First-principles data

crystal & space group & method & lowest optical phonon frequency at Γ (imaginary shown as negative) [cm-1] \\
\hline
CaAg4Bi2 & R-3m & DFT-PBE & 34.43 \\
CaGa₂C₂ & No. 10 & DFT-PBE & 114.0 \\